Calculated properties

Crystal & Space group & Functional & Incompressibility [GPa] \\
\hline
CuMgCa & P4/nmm, tetragonal & PBEsol & 42 \\
AlInPt2Zn4 & P-6m2, hexagonal & HSE06 & 119 \\
La2Pt2IBr & C2/m & PET-OMat-S+D3(BJ) (machine-learned potential) & 31 \\
Al5Ag & C2/m, monoclinic & PBEsol & 90 \\
VCu3 & Pm-3m & SevenNet-l3i5 (machine-learned potential) & 161 \\
Ga2Ag2CaSr & P-3m1, trigonal & MACE-MPA-0 (machine-learned potential) & 35 \\
Ga4AgZnRh6 & I4/mmm, tetragonal & PBEsol & 202 \\
Cd4SnSe2Te3 & R3m, rhombohedral & PET-MAD-S 1.6 (machine-learned potential) & 52 \\